First-principles data

ordered Sn0.5Ge0.25Si0.25(0 0 1) (C2/m), 22.5 Å film, hydrogen-capped
functional: DFT-PBE
remark: doubtful: the gap is so narrow that the bands may be crossed or inverted
calculated minimum vertical band gap: 0.032 eV

CdAs (Pbca), (010) surface, 11.7 Å film
functional: HSE06@PBE
calculated minimum vertical band gap: 1.071 eV

ordered CaSe0.5Te0.5(11-20) (R3m), 7.1 Å film
functional: HSE06@PBE
calculated minimum vertical band gap: 3.064 eV

GeSi3 (Pmn21), (100) surface, 7.8 Å film, hydrogen-capped
functional: HSE06@PBE
calculated minimum vertical band gap: 2.729 eV

AlPO4 (aluminium phosphate) (P2_1)
functional: PBE0@PBE
calculated minimum vertical band gap: 8.067 eV

GeSi5(1 0 0) (Imm2), 5.8 Å film, hydrogen-capped
functional: PBE0@PBE
calculated minimum vertical band gap: 2.860 eV

rock-salt lead(II) telluride
functional: DFT-PBE
calculated minimum vertical band gap: 0.706 eV
experimental value: smallest direct gap = 0.32 eV (rocksalt, 300 K)

AsIn3P2 (I-4m2)
functional: HSE06@PBE
calculated minimum vertical band gap: 0.970 eV